r2SCAN+U, with faces that a learned potential relaxed and DFT didn't predicts that alpha-sodium ferrite (R-3m) has an E_f (5 nm NP, from slabs relaxed by MLIP, not DFT) of -1.719 eV/atom.
r2SCAN, with faces that a learned potential relaxed and DFT didn't gives CdAl (P63/mmc) (face: (0 0 1)) an E_f (5 nm NP, from slabs relaxed by MLIP, not DFT) of 0.181 eV/atom.
BEEF-vdW, with faces that a learned potential relaxed and DFT didn't gives Gd2O3 (P21/m) an E_f (5 nm NP, from slabs relaxed by MLIP, not DFT) of -3.273 eV/atom.
r2SCAN, with faces that a learned potential relaxed and DFT didn't predicts that Sr3Cu2F12 (strontium copper fluoride) (Ia-3d) has an E_f (5 nm NP, from slabs relaxed by MLIP, not DFT) of -2.949 eV/atom.
r2SCAN, with faces that a learned potential relaxed and DFT didn't predicts that Ti6Sn2H (titanium tin hydride) (I4/mmm) (face: (1 0 0)) has an E_f (5 nm NP, from slabs relaxed by MLIP, not DFT) of -0.160 eV/atom.
PBEsol, with faces that a learned potential relaxed and DFT didn't gives LaCuO2 (lanthanum copper oxide) (P6_3/mmc) an E_f (5 nm NP, from slabs relaxed by MLIP, not DFT) of -2.179 eV/atom.
r2SCAN+rVV10, with faces that a learned potential relaxed and DFT didn't predicts that RbAl3Sn2As6 (rubidium aluminum tin arsenide) (I-4m2) has an E_f (5 nm NP, from slabs relaxed by MLIP, not DFT) of -0.270 eV/atom.
r2SCAN+rVV10, with faces that a learned potential relaxed and DFT didn't gives ZrSiBi (P4/nmm) an E_f (5 nm NP, from slabs relaxed by MLIP, not DFT) of -0.276 eV/atom.